Task: estimate the r2SCAN result for RuFeTiSi [P4/nmm].
Answer: modulus of elasticity in shear 155 GPa and tensile modulus 387 GPa

Q: What does r2SCAN give for Al2PtLi [Fm-3m]?
A: The modulus of elasticity in shear is 70 GPa and the tensile modulus is 180 GPa.

Task: estimate the r2SCAN result for ZnCu2La2CaSb4 [I-42d].
Answer: modulus of elasticity in shear 43 GPa and tensile modulus 105 GPa

Task: estimate the r2SCAN result for MoTa2SnSe3S3 [P63].
Answer: modulus of elasticity in shear 38 GPa and tensile modulus 90 GPa

Task: estimate the r2SCAN+rVV10 result for MoHg3O4 [P2/c].
Answer: modulus of elasticity in shear 21 GPa and tensile modulus 55 GPa

Task: estimate the r2SCAN+rVV10 result for SnY2Te4 [P4/mmm].
Answer: modulus of elasticity in shear 27 GPa and tensile modulus 69 GPa

Q: What does r2SCAN give for ordered Mg0.5Zn0.5Br2 [P2/m]?
A: The modulus of elasticity in shear is 9 GPa and the tensile modulus is 22 GPa.

Q: What does r2SCAN give for ordered Zr0.5Ti0.5Os [Fm-3m]?
A: The modulus of elasticity in shear is 118 GPa and the tensile modulus is 304 GPa.

Q: What does r2SCAN give for MgTbB5O10 [P21/c]?
A: The modulus of elasticity in shear is 78 GPa and the tensile modulus is 202 GPa.

Q: What does r2SCAN+U give for CrPdAgO4 [P4122]?
A: The modulus of elasticity in shear is 38 GPa and the tensile modulus is 107 GPa.

Task: estimate the r2SCAN+rVV10 result for BaPbV2O7 [P21].
Answer: modulus of elasticity in shear 23 GPa and tensile modulus 61 GPa

Task: estimate the r2SCAN result for Sc5Ga2Al13 [P4/m].
Answer: modulus of elasticity in shear 78 GPa and tensile modulus 183 GPa

Q: What does r2SCAN give for CaN4 [I4/mmm]?
A: The modulus of elasticity in shear is 26 GPa and the tensile modulus is 69 GPa.

Task: estimate the PBEsol result for Mo2W4O15F3 [P-3m1].
Answer: modulus of elasticity in shear 85 GPa and tensile modulus 220 GPa

Task: estimate the r2SCAN result for Ni3Fe3Mn2 [P4/mmm].
Answer: modulus of elasticity in shear 55 GPa and tensile modulus 149 GPa

Task: estimate the r2SCAN result for TaPtN2 [P63/mmc].
Answer: modulus of elasticity in shear 89 GPa and tensile modulus 239 GPa

Task: estimate the r2SCAN result for Ta3CaO6 [Immm].
Answer: modulus of elasticity in shear 111 GPa and tensile modulus 283 GPa

Task: estimate the r2SCAN result for Ba6Sn2NH [Fm-3m].
Answer: modulus of elasticity in shear 23 GPa and tensile modulus 55 GPa

Q: What does r2SCAN give for BeCu [P213]?
A: The modulus of elasticity in shear is 26 GPa and the tensile modulus is 75 GPa.

Task: estimate the r2SCAN+rVV10 result for Bi2SeS2 [Pnma].
Answer: modulus of elasticity in shear 12 GPa and tensile modulus 33 GPa

Task: estimate the r2SCAN result for TiZr2HfO8 [P-1].
Answer: modulus of elasticity in shear 111 GPa and tensile modulus 288 GPa

Task: estimate the PBEsol result for InGeTe2 [P4/mmm].
Answer: modulus of elasticity in shear 20 GPa and tensile modulus 53 GPa

Task: estimate the r2SCAN+U result for RuFeCs4O6 [Amm2].
Answer: modulus of elasticity in shear 11 GPa and tensile modulus 30 GPa

Task: estimate the r2SCAN+U result for Mn7IrO16 [Cmmm].
Answer: modulus of elasticity in shear 115 GPa and tensile modulus 296 GPa